DFT results

r²SCAN+rVV10 predicts that Rb3KAu2Bi2 (Pm, no. 6) has an electron occupation of the 4p subshell per rubidium atom of 6.0, a barycentre of the filled part of the Rb 4p band referenced to the valence band edge E_v of -12.17 eV, an electron occupation of the 3p subshell per potassium atom of 6.0, a barycentre of the filled part of the K 3p band referenced to the valence band edge E_v of -14.93 eV, an electron occupation of the 5d subshell per gold atom of 9.8 and a barycentre of the filled part of the Au 5d band referenced to the valence band edge E_v of -3.58 eV. r2SCAN predicts that zinc-blende aluminum phosphide has an electron occupation of the 3p subshell per aluminum atom of 1.7, an electron occupation of the 3p subshell per phosphorus atom of 4.0 and a barycentre of the filled part of the P 3p band referenced to the valence band edge E_v of -2.43 eV. r²SCAN+rVV10 predicts that KInSiSe2S (C2/m, no. 12) has an electron occupation of the 4p subshell per selenium atom of 4.7, a barycentre of the filled part of the Se 4p band referenced to the valence band edge E_v of -2.67 eV, an electron occupation of the 3p subshell per sulfur atom of 4.6 and a barycentre of the filled part of the S 3p band referenced to the valence band edge E_v of -3.90 eV. r2SCAN predicts that YZrAg6 (Pmm2) has an electron occupation of the 4d subshell per yttrium atom of 2.3, an occupied Y 4d band center relative to the Fermi level of -2.46 eV, an electron occupation of the 4d subshell per zirconium atom of 3.2, an occupied Zr 4d band center relative to the Fermi level of -2.03 eV, an electron occupation of the 4d subshell per silver atom of 9.8 and an occupied Ag 4d band center relative to the Fermi level of -5.15 eV.